DFT results

formula, symmetry, case, theory, remark, result
CrCo2Zn, Fm-3m, -, DFT-PBEsol, -, lowest Γ-point phonon frequency excluding acoustic modes (imaginary reported as negative) 167.9 cm⁻¹
Ca3PBr3, Pm-3m, -1.5% uniaxial strain along [001], r2SCAN+D3(BJ), -, cell volume per atom 27.9 Å3/atom
ordered InSe0.25S0.75, Cm, +1% biaxial strain in the (100) plane, HSE06+D3(BJ), without LO-TO splitting, maximum zone-center phonon frequency (no LO-TO splitting) 316 cm⁻¹
TaWV2C4, P2/m, -, PET-OMat-S (machine-learned potential), -, incompressibility 297 GPa
Al2PSb, R-3m, -, DFT-HSE06, doubtful, Fermi-surface average of vF 10.30 10⁵ m/s
CdAsO2Cl, P21/m, -, SevenNet-0+D3(BJ) (machine-learned potential), -, Hill-averaged shear modulus GH 17.03 GPa; E_Hill 45.62 GPa; νH 0.340; longitudinal wave velocity of the polycrystalline aggregate 3.758 km/s; S-wave velocity of the polycrystalline material 1.852 km/s; elastic Debye temperature θD 240.6 K
Pb4Zn2Se3Te3, Cm, -, DFT-PBEsol, -, average distance from the Zn site to its 6 nearest neighbors 2.964 Å
ordered Mg0.5Cd0.5Te, P-4m2, "+2.4% biaxial strain in the (001) plane, other dimensions held", DFT-PBEsol, -, calculated bandgap 1.23 eV